DFT results

| Compound | Space group | System | Method | Remark | Result |
|---|---|---|---|---|---|
| gaseous WCl5 | - | - | PBE0-D3(BJ) | spin-orbit coupling is treated only roughly | molecular dipole 0.67 D; HOMO energy -6.97 eV; calculated HOMO–LUMO separation 2.32 eV; zero-point vibrational energy 16.9 kJ mol⁻¹; standard absolute entropy, 298 K 407 J/(mol K) |
| the gas-phase dissociative ionization e⁻ + SnCl3I → SnCl3 + I⁺ + 2 e⁻ | - | - | ωB97M-V//ωB97X-D3(BJ) | not checked against measurements | thermodynamic energy threshold E_thr at 0 K 12.66 eV |
| HfZrO4 | Cmmm | Sc on Hf's site | DD-RSH-CAM | less sure for a partly filled d or f shell; a lower state may be missing; this method missed its lab check | acceptor ionization energy (0/−1) 1.42 eV; trap depth Ec − Et (0/−1) 5.03 eV |
| GaN | - | Cl_N defect, q = +2, defect density 1×10²⁰ cm⁻³, without phonon-carrier scattering, orientational average | r²SCAN + T-matrix and Boltzmann transport | this method missed its lab check on dopants that give free carriers; the defect's scattering is probably a little low | phonon thermal conductivity at 300 K with defect-induced force-constant changes but no mass difference 126 W/(m K) |
| MoO(OH)F2* → MoO2F2* + H* on Mo(110) | - | - | rev-vdW-DF2 | - | r(O···H) of the scissile bond in the transition structure 1.28 Å; modulus of the imaginary harmonic frequency of the transition structure on a rigid slab 1459 1/cm; net atomic Bader charges summed over the adsorbate in the transition state -1.88 e; change in forward activation energy on including zero-point energy -0.19 eV |
| InMe2(OiPr) adsorbed on bare Cu(111) | - | coverage 0.67 per nm², intact | r²SCAN+rVV10 | at best metastable, as a reacted form is lower in r2SCAN+rVV10 | E_def,surf 0.13 eV; adsorbate strain energy (distortion/interaction analysis) 1.34 eV; interaction energy between the distorted adsorbate and distorted surface -3.69 eV; nonlocal dispersion contribution to the adsorption energy -0.72 eV |
| the reaction O2* → 2 O* on Rh(111) precovered with 6.0 O per nm² | - | 1.01 nm² cell | harmonic transition-state theory on rev-vdW-DF2 | this method missed its lab check on clean surfaces' barriers | log10 of the forward rate constant in s⁻¹ at 200 °C 8.7; log10 of the forward rate constant in s⁻¹ at 300 °C 9.5; log10 of the forward rate constant in s⁻¹ at 400 °C 10.0; log₁₀(k_−1/s⁻¹), reverse step, per site with θ = 1 for each reacting adsorbate, T = 300 °C -7.4 |
| second intermediate in the aqueous cleavage of the Ge-O bond of Ge(OH)F2-OGe(OH)3 (a cluster model of GeO2) by H2O2 (keeping its O-O bond) | - | 3 further explicit waters, etchant at 1 mol/L, associative path; at this point: adduct | ωB97M-V/SMD//B3LYP-D4 | - | WBI(Ge–O_leaving) 0.64; partial charge on the central Ge from IAO population analysis 1.77 e; IAO atomic charge on the departing O atom -0.95 e |
| gaseous Ir(thd) | - | name: (2,2,6,6-tetramethyl-3,5-heptanedionato)iridium | B2GP-PLYP-D3(BJ)//ωB97X-D3(BJ) | not checked against measurements | VIE 6.79 eV; adiabatic ionization energy 6.76 eV |
| clean TiN (100) facet | - | reaction Mo(C6H6)2 → C12H11Mo* + H* (by C-H scission, on the surface's metal atoms) at a full inhibitor layer of bis(dimethylamino)dimethylsilane (bound by SiMe2(NMe2)2 → SiC4H12N* + C2H6N*; 1.1 per nm²), 1.78 nm² periodic slab, gas held at 10 Pa | transition-state theory on r²SCAN+rVV10 | not checked against measurements; from a constrained structure, not a true saddle; with estimated vibrations | log10 of the reverse rate constant in s⁻¹ at 250 °C 10.8 |
| vacancy-compensated Sc-doped Pca2₁ Hf0.5Zr0.5O2, Sc on 6.25% of cation sites and vacancies on 1.56% of O sites | - | (111) growth plane, 0% biaxial strain, disorder represented by a single quasi-random Hf15Zr15Sc2O63 supercell | r²SCAN+rVV10 | - | cell volume normalised by the number of cation sites 33.51 Å3; mean polar off-site displacement of the anion sublattice from fluorite 0.271 Å; mean biaxial stress (tension positive) 0.1 GPa |
| gaseous Zn(NH2)2 | - | name: diamidozinc | binary-encounter-Bethe (BEB) theory on Hartree-Fock orbitals with an ωB97M-V threshold | not checked against measurements | total electron-impact ionization cross section at 10 eV 0.0906 Å²; total electron-impact ionization cross section at 12 eV 0.555 Å²; total electron-impact ionization cross section at 15 eV 1.36 Å²; total electron-impact ionization cross section at 20 eV 2.89 Å²; total electron-impact ionization cross section at 30 eV 5.18 Å²; total electron-impact ionization cross section at 50 eV 7.33 Å² |